DFT results

Calculations on Nb₃VO₈ (No. 6) with DFT-PBEsol (remark: doubtful: the cell and its end members may not have kept one structure) yield an E_mix (ref. VO₂ and NbO₂, both Pnma) of -25.21 meV per atom.
Calculations on NbV₃O₈ (No. 6) with SevenNet-l3i5 (machine-learned potential) (remark: doubtful: the cell and its end members may not have kept one structure) yield an E_mix (ref. VO₂ and NbO₂, both Pnma) of -77.27 meV per atom.